DFT results

r²SCAN gives Ca₅CAs₂ (No. 4) an E_f of -0.90 eV atom⁻¹. r2SCAN+rVV10 gives Y₂Co₂Se₅ (No. 71) a volume of 23.4 Å^3/atom. r²SCAN predicts that Sc₂TiSi (No. 139) has a net magnetic moment μ of 0.00 Bohr magnetons per atom. r2SCAN+U+rVV10 predicts that TiSbO₂ (No. 36) has a volume of 15.1 Å^3/atom. r2SCAN+U+rVV10 gives Co₂HfSnO₆ (No. 164) a maximum local magnetic moment of 2.49 μB, a Js of 0.00 T, an abs(P(EF)) of 0.00 % and a lowest energy among non-FM spin configurations, referenced to FM of -83 meV per magnetic atom. r²SCAN gives ScZrFe₄ (No. 216) a G-modulus of 81 GPa and a Young's modulus (Y) of 201 GPa. r²SCAN predicts that W₂NiCu (No. 139) has a net magnetic moment μ of 0.00 Bohr magnetons per atom. r²SCAN gives the (101) surface of sodium cerate (No. 15) a surface energy per unit area of 0.61 J m⁻². r²SCAN gives Ta₄Si₃ (No. 62) an E_f of -0.54 eV atom⁻¹. HSE06 with spin-orbit coupling gives BaIn₂Sb₂ (No. 166) a bandgap calculated using HSE06 with SOC of 0.14 eV and an E_inv (HSE06, negative for inverted bands) of -0.25 eV. r2SCAN+U+rVV10 predicts that copper(II) metasilicate (No. 189) (remark: the magnetic order is undecided) has a net magnetic moment μ of 0.07 Bohr magnetons per atom. r²SCAN predicts that WFeSi (No. 216) has an E_f of -0.16 eV atom⁻¹. r²SCAN gives TiFeAs₂ (No. 164) a volume of 16.6 Å^3/atom. r2SCAN+DMFT at 600 K, paramagnetic predicts that LiMg₂NiO₄ (No. 12) (double counting: following, bands: r2scan, kelvin: 600) has a max. long-lived local moment mz (DMFT, PM phase) of 0.98 μB and a maximum root-mean-square z component of the instantaneous local moment in DMFT of 1.32 μB. derived from DFT (r2SCAN) gives Na₂₁CaZr₁₂O₃₅(NO₂) (No. 8) (start: r²SCAN) a r²SCAN bandgap before the G₀W₀ correction of 2.95 eV. r²SCAN predicts that YMgO (No. 64) has a volume of 21.0 Å^3/atom.